Computed values

At the LAK level, Mg₃Sc₂Os (space group P4/mmm) shows a theoretical band gap of 0.00 eV.